Calculated properties

r²SCAN gives Mg3MnTe4 in P-4m2 a phonon mean-free-path at a normalised accumulated thermal conductivity of 0.5 at room temperature (Peierls–Boltzmann equation, r²SCAN) of 180.3 nm, a r2SCAN BTE 4ph share of heat-carrying phonon scattering at room temperature of 19.7 % and a κL/κL,bulk for a grain size of 50 nm (r2SCAN, 300 K) of 30.7 %.

r²SCAN predicts that hexagonal Zr5CuSb3 in P6_3/mcm has a D_calc of 7.86 g/cm3, an energy above the convex hull of competing phases of -60 meV atom⁻¹, an atomization energy per atom of 5.22 eV atom⁻¹ and a total DOS at the Fermi energy of 0.48 per eV per atom.

r²SCAN+rVV10 gives an orthorhombic KCdScTe3(0 4 1) slab in Cmcm a surface energy γ of 0.40 J/m².

r²SCAN+rVV10 gives monoclinic K2MgZrMo4O16 in C2/m a ΔEf of -2.48 eV atom⁻¹.